First-principles data

r2SCAN on r2SCAN+rVV10 geometries run on TiSi2(001) (Strukturbericht C54, clean surface), surface Si atom (bonded to 2 Si and 4 Ti, and to S of the adsorbate; 0.1 Å below the adsorbate-free surface's top heavy atom) beside adsorbed atomic S, coverage 0.64 × 10¹⁴ cm⁻² (remark: the thin slab distorts; the surface is metastable, as it has a lower form) finished: Si Bader charge (ground state) = -0.05 e, QTAIM charge of Si in the presence of the core hole, including the hole's charge = -0.81 e
DFT-r2SCAN run on polar orthorhombic hafnium oxide (Pca2_1), Mg-for-Hf substitution, total spin moment of 1 μB in the +1 charge state and 0 μB in the 0 charge state, with a metastable structure in the 0 charge state (remark: the same atoms are lower as another defect; from an extrapolated curve; such values missed their lab check) finished: E_rel (q = +1, from the q = 0 geometry) = 0.87 eV, S_HR in charge state +1, from the geometry of charge state 0 = 24
LAK on r2SCAN geometries run on non-crystalline In-Ga oxide of metal composition In:Ga = 3:1, O atom (neighbours In at 2.06 Å (which has 5 O), In at 2.14 Å (5 O), In at 2.36 Å (6 O), In at 2.42 Å (6 O); 3.62 Å from the defect) at an O vacancy (charge +2; the missing O was bonded to 4 In; nearest metals In at 2.1 Å, In at 2.2 Å, In at 2.4 Å, In at 2.6 Å and In at 3.5 Å) (remark: such values missed their lab check; a learned potential made the glass; the structure isn't a minimum in HSE06) finished: C_Q(¹⁷O) = -2.47 MHz, quadrupolar asymmetry parameter η_Q = 0.68
DFT-r2SCAN run on amorphous In-Zn oxide (In:Zn = 1:2), In atom (neighbours O at 2.11, 2.15, 2.21 and 2.32 Å; H at 1.80 Å; nearest metal Zn at 3.01 Å; 1.8 Å from the defect) at an O vacancy holding two H (charge 0; as two H on metals; the missing O was bonded to 1 In and 3 Zn; nearest metals Zn at 1.9 Å, Zn at 2.0 Å, In at 2.1 Å, Zn at 2.7 Å and Zn at 2.9 Å) (remark: such values missed their lab check, which had only other elements; a learned potential made the glass) finished: indium-115 quadrupolar coupling C_Q = -274 MHz, quadrupolar asymmetry parameter η_Q = 0.41
DFT-PBEsol run on TiN(111) with the next N layer sites fully taken by O and one third of the O capped with H, band of the symmetric Mo-O stretch of O bonded to Mo (one mode per cell) at the reacting site after the step O-H* + MoO2Cl2 → O-MoO2Cl* + HCl, in-plane cell area of 0.9 nm² (remark: not checked against measurements; an idealized termination; the product may have lower forms) finished: IR band intensity per simulation cell (electric field along the surface normal) = 38 km/mol
r2SCAN+rVV10//rev-vdW-DF2 run on Al(dmap)Cl2 adsorbed on Al/Cu-terminated θ-CuAl2(101), dmap: 1-dimethylamino-2-propoxide (remark: the same calculation in rev-vdW-DF2 missed its lab check) finished: energy of adsorption (negative = exothermic) = -1.95 eV, E_f relative to solid Al and gas-phase CH4, H2O, NH3, HCl and H2 molecules = -1.11 eV
ωB97M-V/SMD//B3LYP-D4 with no outer waters run on [Ce(C2H4O7P2)(H2O)4]- (solvent: water), roughly pentagonal bipyramidal, doublet, ligand bound by 3 phosphoryl O, protonated at alcohol O; ligand, in any protonation state: 1-hydroxyethane-1,1-diphosphonate finished: Ce partial atomic charge (IAO) = 1.49 e, IAO group charge of 1-hydroxyethane-1,1-bisphosphonate = -2.97 e, average H2O ligand charge (IAO) = 0.12 e, maximum hydrogen IAO charge = 0.429 e, atomic spin population of cerium = 1.01
DFT-HSE06 run on C (Fd-3m), Al on C's site next to Al on C's site, in its lowest form at each charge finished: E(+/0) - E_VBM = 0.54 eV, pressure coefficient of the (+1/0) transition level relative to the valence band maximum = 2 meV/GPa, pressure coefficient of the depth of the (+1/0) charge transition level below the conduction band edge = 3 meV/GPa
DFT-r2SCAN run on non-crystalline Ga-Zn oxide of metal composition Ga:Zn = 1:5, O atom (bonded to 1 Ga and 3 Zn; to 3 Zn without the defect; 3.88 Å from the defect) at interstitial H (charge -1; as a hydroxyl; nearest metals Zn at 2.3 Å, Zn at 2.4 Å, Zn at 2.5 Å, Ga at 2.5 Å and Zn at 2.7 Å) (remark: not checked against measurements; a learned potential made the glass; metals trap two of the electrons, and in HSE06 such forms are almost never as stable as charge +1; includes a lasting rearrangement of the glass; without the cell's charged background, about 0.2 eV higher per unit of positive charge; with the core hole its sign may differ) finished: initial-state ΔBE(O 1s) vs. the O mean in the defect-free film = -0.09 eV, defect-induced initial-state shift in the O 1s binding energy of the same atom = 0.10 eV
harmonic transition-state theory on rev-vdW-DF2 run on dissociation of adsorbed CH3CH2OH into adsorbed CH3CH2O and H on CO-precovered Ru(0001) (9.8 CO per nm²), in-plane cell area 1.02 nm² (remark: this method missed its lab check on clean surfaces' barriers; the barrier may be too high, as the path starts above the reactants' lowest state) finished: log10(k_1/s⁻¹), forward step, T = 200 °C = 3.7, log10(k_1/s⁻¹), forward step, T = 300 °C = 5.4, log10(k_1/s⁻¹), forward step, T = 400 °C = 6.5, log10 of the backward rate constant in site⁻¹ s⁻¹ at 300 °C and unit coverages = 1.5
harmonic transition-state theory on rev-vdW-DF2 run on reaction Pt(CH3)3(Cp)* → Pt(cyclo[CCHCHCHCH])(CH3)3* + H* on Si-terminated PtSi(011) (axes b < a < c) precovered with 17.7 Pt per nm², in-plane cell area 1.58 nm² (remark: this method missed its lab check on clean surfaces' barriers; an adsorbed state may be short-lived; the surface itself rearranges; may be too fast, as any rise to the separated fragments isn't counted) finished: log10(k_1/s⁻¹), forward step, T = 200 °C = 4.8, log10(k_1/s⁻¹), forward step, T = 300 °C = 6.3, log10(k_1/s⁻¹), forward step, T = 400 °C = 7.4
r2SCAN+rVV10 run on lone Sr adatom on a suspended h-BN sheet, one layer thick, with a tetravacancy of one N and its three neighbours, its 6 edge atoms each saturated with one H (remark: not checked against measurements) finished: energy barrier for passing through the monolayer from the landing site = 1.44 eV
DFT-PBEsol run on anatase polymorph of TiO2 with 1 Er and 1 Ta incorporated substitutionally at Ti sites for every 16 formula units, most stable configuration found, fully relaxed cell, P1 symmetry, ideal anatase axes with a ≤ b (remark: the same calculation in r2SCAN+rVV10 missed its lab check; the cell is polar, so this may be a frozen ferroelectric's response) finished: soft-mode frequency along the a axis = 224 cm-1, soft-mode wavenumber along b = 222 cm-1, frequency of the c-polarised soft phonon = 293 cm-1, soft-mode fraction of the ionic dielectric constant along a = 0.30, Δε_soft/ε_ion along b = 0.45, c-axis soft-mode contribution normalized to the c-axis ionic dielectric constant = 0.14
PBE0-D3(BJ)/SMD//B3LYP-D4 run on wet-etch step in which HF and H3O⁺ in water jointly break the Si-Ge bond of the SiGe cluster model Si(GeH3)3-GeH3, 3 more waters included explicitly, 1 mol dm⁻³ etchant with its components already associated, proceeds directly with no adduct (remark: this method missed its lab check) finished: G_rel of the reactant complex (RC) at 25 °C, with the infinitely separated reactants set to zero = 27.2 kJ mol⁻¹, Gibbs energy at 25 °C of the activated complex (formation of Si–F, rupture of Si–Ge, 3 hydrogen transfers) taking the separated reactants as zero = 155.1 kJ mol⁻¹, ΔG(separated reactants → product complex) at 25 °C = -0.9 kJ mol⁻¹
TASK run on hydrogen interstitial near the heterointerface of an amorphous La2O3 film on amorphous HfO2, host a-HfO2, depth from interface 1: 2.6 Å, bonded neighbors: 1 O at q = +1, 1 Hf and 2 La at q = -1 (remark: one site in one model; the H stays a proton, with its electrons on the stack's own atoms; not converged with the cell's size; a charge may be bound only by the small cell; its depth differs with its charge; the same calculation in HSE06 missed its lab check) finished: U_eff = E(q+1) + E(q−1) − 2E(q) at q = 0 = -2.90 eV
r2SCAN+rVV10 on rev-vdW-DF2 geometries run on clean wurtzite ZnO(10-10) slab, ordered monolayer of the phosphonic acid C11H23O3P (R-PO(OH)2 → RPO3H* + H*, R = undec-10-enyl, H* on a surface anion) (remark: not checked against measurements; a small difference, which magnifies errors; at one density or more, protons moved, so the layer isn't quite the equation's product) finished: energy change per molecule added on taking the packing density from 2.39 to 2.98 per nm² (negative if energy is released) = -4.2 eV
BEEF-vdW on rev-vdW-DF2 geometries run on pristine (111) facet of Pt, ordered monolayer of the carboxylic acid C5H10O2 (R-COOH → RCOO* + ½ H2, R = butyl), surface density 5 molecules per nm², 1 in each cell (remark: this kind of calculation missed its lab check; such changes were mostly too negative) finished: overlayer-induced change in work function ΔW = -2.03 eV
r2SCAN+rVV10 run on β phase of the clean GaAs(001)-c(4×4) surface, reaction Bi(CH3)3(g) → Bi(CH3)2* + CH3* (dissociative adsorption) at the two atoms of one dimer (bare As and bare As), site: central dimer of a block, cell area: 1.28 nm² finished: R(Bi-As) in the transition-state geometry, new bond = 5.07 Å, R(C-As) in the transition-state geometry, new bond = 2.30 Å, d(Bi–C) at the TS (bond cleaved) = 2.83 Å, lower bound on ν_imag at the transition state = 524 cm-1
optB86b-vdW on r2SCAN geometries run on hafnium (P6_3/mmc), interstitial Ni atom (remark: not checked against measurements) finished: Ni defect formation energy (reference: elemental bulk Ni) = 1.18 eV
DFT-r2SCAN run on non-crystalline In-Zn oxide of metal composition In:Zn = 1:3, Zn atom (bonded to 4 O; 3.93 Å from the defect) at two interstitial H from a split H2 (charge 0; as one H on metal and a hydroxyl; the metals nearest to either H are Zn at 1.6 Å, Zn at 1.7 Å, Zn at 2.5 Å, Zn at 2.5 Å and In at 2.7 Å) (remark: not checked against measurements; a learned potential made the glass; includes a lasting rearrangement of the glass; with the core hole its sign may differ) finished: initial-state ΔBE(Zn 1s) vs. the Zn mean in the defect-free film = 0.30 eV, defect-induced initial-state shift in the Zn 1s binding energy of the same atom = 0.01 eV
DFT-r2SCAN run on amorphous Ga-Zn oxide (Ga:Zn = 1:2), Zn atom (bonded to 4 O; 3.07 Å from the defect) at an O vacancy holding one H (charge +1; as H on metal; the missing O was bonded to 1 Ga and 3 Zn; nearest metals Ga at 1.8 Å, Zn at 2.0 Å, Zn at 2.3 Å, Zn at 3.1 Å and Ga at 3.4 Å) (remark: such values missed their lab check; a learned potential made the glass; includes a lasting rearrangement of the glass) finished: ⁶⁷Zn NQCC (C_Q) = 11.7 MHz, quadrupolar asymmetry parameter η_Q = 0.71
DFT-HSE06 run on rutile tin dioxide (P4_2/mnm), Al-Ta pair (Al_{Sn}–Ta_{Sn}), charge +1, spin 1/2, about Cs symmetry, nucleus: O with 1 Al at 1.93 Å and 2 Sn at 2.10 Å, 2.7 Å from the atom with the most spin, mean of 2 alike finished: ¹⁷O A-tensor eigenvalue of smallest magnitude = 0.68 MHz, ¹⁷O principal hyperfine coupling constant (middle by magnitude) = 0.80 MHz, largest-magnitude principal value of the ¹⁷O hyperfine tensor = -22.7 MHz, A_iso^core(¹⁷O) = 6.46 MHz
DFT-r2SCAN run on polar orthorhombic Hf0.5Zr0.5O2 (space group Pca2_1) with 6.25% of the cations replaced by Ge and 6.25% by Ti, at zero stress, one Hf14Zr14Ge2Ti2O64 SQS realization, spatially uniform switching, roles of polar and spacer layers exchanged (remark: not checked against measurements) finished: energy of the polarization-reversed state with respect to the starting state, for a fixed dopant arrangement = -3.6 meV per formula unit, half of the polarisation reversal 2P_s along the c-axis = 35.5 μC cm⁻²
r2SCAN+rVV10 run on slab model of the tetragonal ZrO2 (101) surface (P42/nmc, free-standing, 6 cation layers), Zn one cation layer below the outermost, 1 Zn-for-Zr substitution and 1 missing O per 45 Å² cell, nothing adsorbed, axes of the 3.6 × 3.6 × 5.2 Å cell (remark: not checked against measurements) finished: mean doping-induced bond-vector change in cation layer 1 from the dopant-side face = 0.52 Å, mean doping-induced bond-vector change in cation layer 2 from the dopant-side face = 0.33 Å, mean doping-induced bond-vector change in cation layer 3 from the dopant-side face = 0.10 Å, mean doping-induced bond-vector change in cation layer 4 from the dopant-side face = 0.02 Å, mean doping-induced bond-vector change in cation layer 5 from the dopant-side face = 0.01 Å, mean doping-induced bond-vector change in cation layer 6 from the dopant-side face = 0.01 Å
RPBE + harmonic transition-state theory on rescaled r2SCAN geometries and vibrations run on dimolybdenum carbide (Pbcn), O interstitial migration, direction of minimum diffusion coefficient: [100] (remark: not checked against measurements; the lowest interstitial has a host atom off its site, which may take a high barrier to reach; in the undisturbed crystal it would dissolve less, bind to vacancies more strongly and perhaps move faster; most of the impurity would be trapped at vacancies, so a measured diffusivity would be lower; reaching this path from the most stable site may cost more) finished: log10 diffusivity (m²/s, T = 100 °C) = -32.3, log10 diffusivity (m²/s, T = 400 °C) = -20.7, log10 diffusivity (m²/s, T = 800 °C) = -15.3, activation energy for diffusion from the Arrhenius slope at 400 °C = 1.93 eV, log10 D_0 (D_0 in m²/s, T = 400 °C) = -6.2
binary-encounter-Bethe (BEB) theory on Hartree-Fock orbitals with an ωB97M-V threshold run on gaseous GaH3(PMe3), name: trihydrido(trimethylphosphine)gallium (remark: not checked against measurements) finished: total electron-impact ionization cross section at 10 eV = 0.0893 Å², total electron-impact ionization cross section at 12 eV = 0.979 Å², total electron-impact ionization cross section at 15 eV = 2.53 Å², total electron-impact ionization cross section at 20 eV = 6.04 Å²
r2SCAN+rVV10 run on monolayer H-terminated Ge(111) (one H per top Ge atom) after adsorbing 4.8 HCl molecules per nm², surface area of 1.25 nm² per cell (remark: a rebuilt layer, which a real surface needn't reach; from a provisional projection) finished: pre-modification mean ICOHP of the Ge-Ge back bonds that survive, at surface Ge that becomes bonded to 1 added H = -5.26 eV, mean ICOHP of remaining germanium–germanium back bonds after the modification at surface Ge attached to 1 added H = -5.32 eV
DFT-HSE06 run on V_O–N complex near the a-Al2O3/a-InGa3Zn2O8 interface, within non-crystalline Al2O3, 5.2 Å from interface no. 1 (remark: one site in one model; a lower structure may be missing; includes a wider rearrangement of the stack; not checked against measurements) finished: nitrogen binding energy (positive when bound, relative to the free atom) for a charge-conserving reaction at q = +2 = 2.31 eV
rev-vdW-DF2//r2SCAN+rVV10 run on HfF4(-111) facet, reaction Hf* + 4 F* + 2 CH3OH(g) → Hf vacancy + HfF2(OCH3)2(g) + 2 HF(g) at a top Hf atom (originally bonded to 6 F), surface area of 1.78 nm² per cell (remark: r2SCAN+rVV10 missed its lab check on which materials etch) finished: energy change of the overall reaction per etched atom = 3.10 eV
DFT-r2SCAN run on amorphous mixed oxide of indium, gallium and zinc in the atomic proportions 3:1:1, interstitial H (charge -1; with two electrons trapped on metals) (remark: not checked against measurements; a learned potential made the glass; with the core hole its sign may differ; most sites may ionize in a larger cell; some sites aren't minima in HSE06; most sites include a lasting rearrangement of the glass; most sites are probably less stable than at charge +1) finished: 1σ of the initial-state O 1s ΔBE across 33 sites (mean over non-OH O within 4 Å of the defect, vs. the same atoms without the defect) = 0.10 eV
DFT-PBEsol run on diffusion of the interstitial H along the coincidence interface of RuAl(110) with Ta-terminated WC-type TaN(0001), 6:10 coincidence cell, rotation angle 24.7°, TaN strained by 1.6% and -0.5% (remark: the same calculation in r2SCAN missed its lab check; an idealized interface) finished: energy barrier to migration along [001] = 0.53 eV, energy barrier to migration along [1-10] = 0.53 eV, minimum migration barrier over directions, relative to the bulk value = 0.35 eV, migration barrier in the easiest direction minus the bulk's, plus the segregation energy = -0.07 eV
HSE06 ΔSCF on r2SCAN geometries run on non-crystalline Ga-Zn oxide of metal composition Ga:Zn = 2:1, O atom (neighbours Zn at 1.90 Å (which has 4 O), Zn at 1.92 Å (4 O), Zn at 2.02 Å (5 O), Zn at 2.16 Å (5 O); 3.2 Å from the defect) at interstitial H (charge -1; as H on metal; nearest metals Zn at 1.7 Å, Ga at 1.7 Å, Ga at 3.2 Å, Ga at 3.3 Å and Ga at 3.4 Å) (remark: not checked against measurements; a learned potential made the glass; usually not the lowest form at this charge; includes a lasting rearrangement of the glass; without the cell's charged background, about 0.2 eV higher per unit of positive charge) finished: oxygen 1s core-level binding energy minus its mean value in the film without defects = -0.62 eV